single iridium adatom on tungsten (110) subjected to 3% in-plane biaxial compression
functional: GGA-PBEsol
remark: the same calculation in r2SCAN+rVV10 missed its lab check on metal adatoms
adsorption energy from the free atom (negative if bound): -8.390 eV

the reaction AlF* + H* → Al* + HF* on Al/Ni-terminated NiAl(110)
functional: harmonic transition-state theory on rev-vdW-DF2
remark: this method missed its lab check on barriers; no saddle was found on the path
log10 of the forward rate constant in s⁻¹ (200 °C, per site at unit coverages): -11.6
log10 of the forward rate constant in s⁻¹ (300 °C, per site at unit coverages): -6.9
log10 of the forward rate constant in s⁻¹ (400 °C, per site at unit coverages): -3.6

H atom transfer from adsorbed SiH$_3$I to the Si-terminated (112) surface of tetragonal WSi$_2$, leaving SiH$_2$I*
functional: rev-vdW-DF2
remark: this method missed its lab check; DFT didn't follow the whole path
activation barrier from the adsorbed reactant: 0.27 eV
energy of the transition state relative to the gas-phase reactant: -0.22 eV

sinoite (Si$_2$N$_2$O), Si-site Fe (Fe$_\text{Si}$), charge +1, spin 3/2, about C1 symmetry, nucleus: Si with 1 O at 1.61 Å and 3 N at 1.71 to 1.76 Å, 2.99 Å from the atom with the most spin
functional: r2SCAN on HSE06 geometries
remark: the ground state is unsure
net spin on the atom (in its Voronoi cell): 0.011 electrons